Computed values

compound & symmetry & case & functional & remark & work function φ [eV] \\
\hline
SrMg2Bi2 & C2/m & (100) surface, 9.8 Å film & HISS & doubtful & 4.19 \\
PdPtSb2 & P-3m1 & (10-10) surface, 14.3 Å film & DFT-HSE06 & - & 4.68 \\
WMoTe$_{4}$ & - & $\mathrm{Nb_{W}}$ in a sheet, 1 in 6 & DFT-PBEsol & - & 4.96 \\
Ta$_{4}$Mo (0001) & R$\bar{3}$m & 14.1 Å film & WC & - & 3.73 \\
LaPtPdIn (10$\bar{1}$0) & P6$_{3}$mc & 4.0 Å film & r2SCAN+SOC & - & 3.15 \\
Sc2FeSi2 & C2/m & (010) surface, 7.9 Å film & DFT-PBEsol & - & 4.13 \\
Nb$_{4}$W$_{3}$Mo$_{4}$ (110) & C2/m & 13.3 Å film & SOGGA & - & 4.28 \\
AuCu$_{3}$Al$_{2}$ (001) & I4$_{1}$/amd & 11.5 Å film & BLYP & - & 3.93 \\
Pt$_{4}$Ni (110) & I4/m & 12.9 Å film & DFT-PBEsol & - & 5.43 \\
BaMgAgGe2 & I-4m2 & (100) surface, 9.0 Å film & r2SCAN+SOC & - & 3.34 \\
NbCu$_{2}$ (10$\bar{1}$0) & P6/mmm & 11.0 Å film & r2SCAN+D3(BJ)-ATM & - & 5.14 \\
PtPdTe$_{4}$ (110) & C2/m & 4.0 Å film & DFT-PBEsol & - & 4.47 \\